Calculated properties

amorphous Si3N4 with 4.3 NH2 and 4.3 NH per nm², reaction N-H* + MoCl5 → N-MoCl4* + HCl at a full inhibitor layer of butanoic acid (bound by nPrCOOH + NH2* → C4H7O2* + NH3; 4.3 per nm²), less one molecule per cell,, 1.16 nm² cell / rev-vdW-DF2//r2SCAN+rVV10 (remark: not checked against measurements; its edge-sharing tetrahedra may be unusually reactive; one patch of a glass that a learned potential made; the separated products may be too high; the slab has a lower form) / ΔE, separated reactants → separated products 0.97 eV
the reaction SiCl3I* → SiCl3* + I* on Si-terminated C49-TiSi2(021) (axes a < c < b) / rev-vdW-DF2 (remark: not checked against measurements) / energy of reaction with all species adsorbed separately -1.48 eV